First-principles data

crystal & space group & case & theory & remark & result \\
\hline
c-boron nitride & - & carbon interstitial defect (Cᵢ) & HSE06 & a lower state may be missing; the host's gap may be too narrow; this method missed its lab check & E(2+/+) - E_VBM 1.07 eV; E_CBM - E(2+/+) 4.72 eV; E(+/0) - E_VBM 2.39 eV; E_CBM - E(+/0) 3.40 eV; E(0/−) - E_VBM 4.14 eV; E_CBM - E(0/−) 1.65 eV \\
4H-SiC & P63mc & Mn on C's site, 4H polytype, quasi-cubic (k) C site, charge +2, 3 unpaired electrons, Mn relaxed off the site, like an interstitial beside a vacancy, no free-carrier scattering, 1e20 defects/cm³, 300 K, relaxation-time approximation & PBEsol (partly with r2SCAN force constants) + T-matrix and Boltzmann transport & the same calculation in r2SCAN missed its lab check on dopants that give free carriers; the defect's scattering is probably a little low; leaves out scattering by the defect's spin or reorientation; from a small supercell, whose images affect the defect strongly & frequency below which phonons carry 50% of the heat 2.1 THz; phonon mean free path at 50% cumulative thermal conductivity 1200 nm \\
gas-phase reaction Si(CH3)3(OCH3) + cyclo[CH2SiH2CH2SiH2] → Si(CH3)3(CH2SiH2CH2SiH2OCH3) & - & second reactant: a molecular model of a carbosilane ring of two Si; surface modeled: a low-k organosilicate & PW6B95-D3(BJ)//ωB97X-D3(BJ) & not checked against measurements & ΔrH(298 K) -80.2 kJ mol⁻¹ \\
tetragonal P4mm BaTiO₃(001) ferroelectric capacitor with Al(001) electrodes under short-circuit boundary conditions & - & 16 cation planes thick, ending in TiO2 below and BaO above, fcc Al strained to fit the film, abrupt single-domain model, polarized away from the top interface & RPBE on r2SCAN+rVV10 geometries & not checked against measurements; an electrode reconstructed; carriers spilled into the film in r2SCAN+rVV10, so barriers and fields reflect a pinned band edge, not the interface & out-of-plane electric field Ez inside the film (negative if antiparallel to P) 0.9 MV/cm \\
hexagonal hafnium metal & P6₃/mmc, no. 194 & coherent (101̄2) twin boundary & RPBE on r2SCAN geometries & not checked against measurements & planar fault energy 402 mJ/m² \\
freestanding (001)-oriented monoclinic ZrO₂ (P21/c) thin film with a thickness of 6 cation layers & - & each surface carrying 1 added NH₃ per 27 Å² & LDA on r2SCAN+rVV10 geometries & not checked against measurements; sensitive to the arrangement of H & absolute difference in E_vac between the top and bottom surfaces 0.00 eV \\
HCO bound to the silicon-terminated (101̄1) face of hexagonal-phase MoSi₂ & - & - & r2SCAN+rVV10//rev-vdW-DF2 & the same calculation in rev-vdW-DF2 missed its lab check & formation energy E_f with respect to gaseous CH₄, H₂O and H₂ 1.12 eV \\
dissociation of adsorbed C₂H₅ into adsorbed CH₃CH and H on Mo(111) & - & - & optB88-vdW//rev-vdW-DF2 & the same calculation in rev-vdW-DF2 missed its lab check & transition-state energy relative to the adsorbed reactant 0.73 eV \\
cubic aluminium & Fm3̄m, no. 225 & random distribution of interstitial hydrogen, c = 12.0/100 per lattice site, no phonons, direction-averaged & LDA + Kubo-Greenwood on PBEsol geometries & not checked against measurements & residual (zero-temperature) resistivity 7.1 μΩ·cm; concentration-normalised residual resistivity of the defects 0.59 μΩ cm per % of sites \\
amorphous SiO2 with 4.1 OH per nm² & - & C atom (in a molecule with no bond to the surface; bonded to 3 H and C; C-C 1.50 Å; one of 2 alike) of intact adsorbed (2,4-dimethylpentadienyl)(ethylcyclopentadienyl)ruthenium, coverage 0.69 per nm² & HSE06 ΔSCF on r2SCAN+rVV10 geometries & its lab check passed, but had no case like this; one small patch, and a learned potential made the glass; the surface is metastable, as it has a lower form & C 1s core-electron binding energy (CEBE) from the adsorbate-free substrate's vacuum level on a scale anchored to one measured line 290.39 eV \\
gas-phase dissociative electron attachment e⁻ + RuMeCl2 → RuMeCl⁻ + Cl & - & - & PBE0-D3(BJ)//ωB97X-D3(BJ) & not checked against measurements & thermochemical reaction threshold ΔE(0 K) 1.74 eV \\
(100) HfF₄ surface & - & ligand transfer F* + Ga(NMe2)3 → NMe2* + GaF(NMe2)2, which hands NMe2 to a top Hf atom (originally bonded to 6 F), 1.52 nm² supercell & HSE06-D3(BJ)//r2SCAN+rVV10 & r2SCAN+rVV10 missed its lab check on barriers; a higher saddle may lie on the way; a lower path may exist & Ea from the adsorbed state 0.85 eV; energy of the transition state relative to the isolated reactants -1.60 eV; reverse activation barrier relative to the adsorbed products 0.30 eV; effective barrier including desorption, defined as the largest rise from any state to a later state 2.39 eV \\